Calculated properties

| compound | symmetry | theory | formation energy [eV/atom] | measured |
|---|---|---|---|---|
| Cu₂S | P6₃/mmc, No. 194 | HSE06+D3 | -0.13 | formation enthalpy = -19 kcal/mol (II, 298 K) |
| SiPOF₅ | Cm, No. 8 | HSE06+D3 | -2.79 | - |